Calculated properties

## cubic AsIn (F4̄3m), Zr incorporated on the In sublattice, charge +1, defect conc. 1E20 cm-3, w/o free-carrier scattering
PBEsol (partly with r²SCAN force constants) + T-matrix and Boltzmann transport results
remark: the same calculation in r2SCAN missed its lab check on dopants that give free carriers; the defect's scattering is probably a little low; the host's gap nearly or wholly closes in this functional
lattice thermal conductivity reduction at room temperature: 42 %
added lattice thermal resistivity Δ(1/κ_L) at room temperature: 34 m K/kW

## surface-bound N₂ on silicon-terminated NiSi₂(111)
rev-vdW-DF2 results
change in zero-point energy upon adsorption: 0.02 eV
Bader net charge Q_ads: -0.03 e
Δφ on adsorption at 1.15 nm² per adsorbate: -0.01 eV
highest harmonic wavenumber of the adsorbate: 2341 cm⁻¹